{"compound": "cubic PbTiO3", "space_group": "Pm-3m", "method": "DFT (LDA)", "remark": "doubtful", "mean electron mass [electron masses]": 0.66}
{"compound": "ordered ZnSe0.25Te0.5S0.25", "space_group": "Cm, monoclinic", "system": "-0.8% strain applied along the [001] axis", "method": "DFT-r2SCAN", "mean electron mass [electron masses]": 0.16}
{"compound": "CO2-III", "space_group": "Cmce", "method": "DFT (LDA)", "mean electron mass [electron masses]": 0.77}
{"compound": "AgCd2GaS4", "space_group": "Pmn21, orthorhombic", "system": "-4.5% isotropic strain within the (001) plane", "method": "GLLB-SC", "mean electron mass [electron masses]": 0.17}
{"compound": "CaTeO3", "space_group": "P21/c, monoclinic", "method": "DFT-PBEsol", "mean electron mass [electron masses]": 0.98}
{"compound": "C16H2Br2F10N4", "space_group": "P-1, triclinic", "system": "under 4 GPa pressure", "method": "HISS", "mean electron mass [electron masses]": 3.44}
{"compound": "ordered Hg0.25Zn0.75S", "space_group": "R3m, rhombohedral", "method": "AM05", "mean electron mass [electron masses]": 0.15}
{"compound": "SiTe2", "space_group": "P21/c, monoclinic", "method": "DFT-PBEsol", "remark": "doubtful: it relaxed to a cell whose proportions differ from the given one's by over 8%", "mean electron mass [electron masses]": 0.75}
{"compound": "Pb2Sc2O5", "space_group": "P4/mmm, tetragonal", "system": "at the lattice parameters of Ba2Sc2O5", "method": "DFT-PBEsol", "mean electron mass [electron masses]": 0.26}
{"compound": "Cd2LuSbO6", "space_group": "C2/m, monoclinic", "system": "at the lattice parameters of Ca2LuSbO6", "method": "TASK", "mean electron mass [electron masses]": 0.30}
{"compound": "C18H4F4N4S4", "space_group": "P-1, triclinic", "system": "under 4.5 GPa pressure", "method": "rVV10", "remark": "doubtful: the cell isn't fully relaxed", "mean electron mass [electron masses]": 1.44}
{"compound": "rhombohedral S", "space_group": "R-3", "system": "+1.5% biaxial strain in the (0001) plane", "method": "PBEsol+D3", "mean electron mass [electron masses]": 1.31}
{"compound": "Al2Ga3N3As2", "space_group": "C2, monoclinic", "system": "-3% isotropic strain within the (001) plane", "method": "DFT-HSE06", "mean electron mass [electron masses]": 0.31}
{"compound": "perovskite CsCaH3", "space_group": "Pm-3m, cubic", "method": "DFT-r2SCAN", "mean electron mass [electron masses]": 0.47}
{"compound": "tetragonal scheelite BiVO4", "method": "DFT-HSE06", "mean electron mass [electron masses]": 1.06}
{"compound": "HfGeO4", "space_group": "I-4m2, tetragonal", "method": "DFT-PBEsol", "mean electron mass [electron masses]": 0.50}
{"compound": "C18H14O2S2", "space_group": "P-1", "system": "at 4 GPa", "method": "optB88-vdW", "remark": "doubtful", "mean electron mass [electron masses]": 0.82}
{"compound": "SiP2O6F2", "space_group": "P-3, trigonal", "method": "optPBE-vdW", "mean electron mass [electron masses]": 0.56}
{"compound": "SrAl2ZrO6", "space_group": "R32, rhombohedral", "method": "LAK", "mean electron mass [electron masses]": 1.47}
{"compound": "CsGeBiBr6", "space_group": "P312, trigonal", "method": "DFT-PBEsol", "mean electron mass [electron masses]": 0.62}
{"compound": "TeSeO4", "space_group": "Ima2", "system": "-1.5% biaxial strain in the (100) plane", "method": "DFT-r2SCAN", "mean electron mass [electron masses]": 0.49}
{"compound": "Rb3TaS4", "space_group": "I-43m", "system": "on the lattice of Rb3TaSe4", "method": "optB86b-vdW", "mean electron mass [electron masses]": 0.90}
{"compound": "ZrGeSi2O8", "space_group": "P3", "method": "DFT-r2SCAN", "mean electron mass [electron masses]": 0.64}
{"compound": "TlAgMnSnCl6", "space_group": "R3, rhombohedral", "method": "MS2", "mean electron mass [electron masses]": 0.92}
{"compound": "BiSeI", "space_group": "P21/m, monoclinic", "system": "+1% isotropic strain within the (100) plane", "method": "rev-vdW-DF2", "mean electron mass [electron masses]": 0.22}
{"compound": "CsCdCoH6", "space_group": "P312, trigonal", "system": "under 12 GPa pressure", "method": "DFT-r2SCAN", "mean electron mass [electron masses]": 0.97}
{"compound": "ordered Sn0.5Si0.5O2", "space_group": "P312, trigonal", "system": "+3% isotropic strain within the (0001) plane", "method": "DFT-r2SCAN", "mean electron mass [electron masses]": 0.65}
{"compound": "Na2LiPSe4", "space_group": "I-4", "method": "TASK", "mean electron mass [electron masses]": 0.76}
{"compound": "Mg2BeCd2HgS6", "space_group": "Pm", "method": "SCAN", "mean electron mass [electron masses]": 0.23}
{"compound": "Sn2PtSe6", "space_group": "P-3m1", "method": "BEEF-vdW", "remark": "doubtful: the gap is so narrow that the bands may be inverted", "mean electron mass [electron masses]": 0.41}
{"compound": "CdBH5", "space_group": "C2/c, monoclinic", "system": "-1.5% isotropic strain within the (001) plane", "method": "DFT (LDA)", "mean electron mass [electron masses]": 0.54}
{"compound": "Zn4P6N12S", "space_group": "I-43m, cubic", "system": "-4.5% [111] uniaxial strain, lateral dimensions fixed", "method": "DFT-HSE06", "remark": "doubtful: the result may have an error that comes from the set-up or the analysis", "mean electron mass [electron masses]": 0.69}